Compound & Case & Functional & Remark & q_stable at EF = E_VBM of orthorhombic Hf0.5Zr0.5O2 [e] & Stable charge state with the Fermi level at the CBM of orthorhombic Hf0.5Zr0.5O2 [e] \\
\hline
V_O near the orthorhombic Hf0.5Zr0.5O2(100)/amorphous Al2O3 interface & 4.2 Å into the amorphous Al2O3 from interface 1, at a site bonded to 3 Al & HISS & one site in one model; shallow levels aren't counted; a lower structure may be missing & 2 & 0.00 \\
F-decorated V_O near the interface between the (100) face of orthorhombic Hf0.5Zr0.5O2 and amorphous SiO2 & 1.8 Å into the orthorhombic Hf0.5Zr0.5O2 from interface 1 & r2SCAN & one site in one model; shallow levels aren't counted & 1 & 0.00 \\